Calculated properties

crystal & case & theory & remark & Gibbs energy of reaction at 25 °C [kJ/mol] \\
\hline
aqueous reaction H2O2 + H6O5Si3 (SMILES O[Si]1(O)O[SiH2]O[SiH2]O1) → Si(OH)2(OOH)(OSiH2OSiH2OH) & undissociated solutes at 1 mol L⁻¹ in pure water, no explicit solvent molecules & ωB97M-V/C-PCM//B3LYP-D4 & checked against only a few measurements & 35.2 \\
the aqueous reaction HF + Si(OH)3(Si(SiH3)3) → SiF(OH)3 + SiH(SiH3)3 & undissociated molecules at 1 mol/L in pure water, no explicit solvent & LC-ωPBE-D3(BJ)/SMD//B3LYP-D4 & checked against only a few measurements; the continuum hydrates HF too weakly & -130.6 \\
transformation of Hf(OH)3(OHfF2(OH)) into HfF2Cl(OH) and Hf(OH)4 by reaction with HCl under aqueous conditions & undissociated solutes at 1 mol L⁻¹ in pure water, no explicit solvent molecules & LC-ωPBE-D3(BJ)/SMD//B3LYP-D4 & checked against only a few measurements & -16.1 \\
aqueous reaction H3PO4 + Zn(OH)(TeH)(H2O)2 → Zn(OH)(OP(O)(OH)2)(H2O)2 + TeH2 & undissociated solutes at 1 mol L⁻¹ in pure water, no explicit solvent molecules & ωB97M-V/C-PCM//B3LYP-D4 & checked against only a few measurements & 21.0 \\
process S(O)2(OH)(OOH) + GeH(OH)2(GeH3) → H2SO4 + GeH(OH)2(OGeH3) in the aqueous phase & undissociated solutes at 1 mol L⁻¹ in pure water, no explicit solvent molecules & r²SCAN-D4/SMD//B3LYP-D4 & checked against only a few measurements & -382.0 \\
transformation of W(O)2(OH)(NHW(O)2(OH)) into W(O)2(OH)(NH2) and W(O)2(OH)(OOH) by reaction with H2O2 under aqueous conditions & undissociated solutes at 1 mol L⁻¹ in pure water, no explicit solvent molecules & PBE0-D3(BJ)/SMD//B3LYP-D4 & checked against only a few measurements & -30.6 \\
process S(O)2(OH)(OOH) + Ge(OH)(SiH3)3 → H2SO4 + Ge(OH)(SiH3)2(OSiH3) in the aqueous phase & undissociated solutes at 1 mol L⁻¹ in pure water, no explicit solvent molecules & ωB97M-V/C-PCM//B3LYP-D4 & checked against only a few measurements & -462.1 \\
aqueous substitution reaction between H3PO4 and Ta(O)(OH)2(NHTa(O)(OH)2) yielding Ta(O)(OH)2(OP(O)(OH)2) and Ta(O)(OH)2(NH2) & undissociated solutes at 1 mol L⁻¹ in pure water, no explicit solvent molecules & DLPNO-CCSD(T)/CBS//B3LYP-D4 plus ωB97M-V/SMD solvation & checked against only a few measurements & -50.1 \\